{"compound": "Ru", "space_group": "P63/mmc, #194", "system": "Mg-O pair (Mg on Ru's site and interstitial O), cell with 96 lattice sites, defect–defect distance 3.11 Å, 2 bridging host atoms, O 4-fold coordinated to Ru", "method": "r2SCAN", "change in the relaxation volume on pairing [Å³]": 0.0, "largest displacement of a host atom [Å]": 0.38, "Bader charge of Mg [e]": 1.53, "shortest Mg-Ru distance [Å]": 2.68, "displacement of Mg off the lattice site [Å]": 0.02, "Bader charge of O [e]": -0.96}